{"formula": "a-SiO2 (4.1 OH/nm²)", "case": "C atom (in C12H33HfN4; bonded to 3 H and C; C-C 1.53 Å; one of 3 alike) of reacted Hf(NEtMe)4 (turned into C12H33HfN4 (with H from the slab, on O)), surface coverage 0.69 nm⁻²", "xc": "HSE06 ΔSCF on r2SCAN+rVV10 geometries", "remark": "its lab check passed, but had no case like this; one small patch, and a learned potential made the glass; the surface is metastable, as it has a lower form; other products may be lower", "core-level C 1s binding energy (from the vacuum level of the adsorbate-free surface, calibrated to one measured line) [eV]": 289.54}
{"formula": "hydroxylated α-Al2O3 (0001) facet with bridge-bonded OH at a surface concentration of 15.3/nm²", "case": "C atom (bonded to H, O and 2 C; C-O 1.41 Å, C-C 1.52 Å) of intact adsorbed Ti(OiPr)4, surface coverage 0.73 nm⁻²", "xc": "r2SCAN ΔSCF on r2SCAN+rVV10 geometries", "remark": "its lab check passed, but had no case like this", "core-level C 1s binding energy (from the vacuum level of the adsorbate-free surface, calibrated to one measured line) [eV]": 291.58}